When Ti₄Fe₂O in C2/m, monoclinic (+1.5% (001) biaxial strain) is calculated with PET-OMAD-S (machine-learned potential), the E_strained − E_unstrained is 4.810 meV per atom and the average in-plane stress (tensile positive) is 3.959 GPa.
When La₄Y₂O₉ in C2/m, monoclinic (+1.6% biaxial strain in (001), no Poisson relaxation) is calculated with PBE, the E_strained − E_unstrained is 5.462 meV per atom and the average in-plane stress (tensile positive) is 3.510 GPa.
When Ti4N4SO in Cm (+3.38% shear strain between [001] and [010]) is calculated with PET-OMat-S (machine-learned potential), the E_strained − E_unstrained is 1.125 meV per atom and the τ_shear is 0.632 GPa.
We ran PBEsol on ordered W₀.₇₅Mo₀.₂₅O₃ in Amm2, orthorhombic (under uniaxial strain of -2% in the [100] direction) and found that its E_strained − E_unstrained is 3.908 meV per atom and its uniaxial tensile stress (negative in compression) is -4.356 GPa.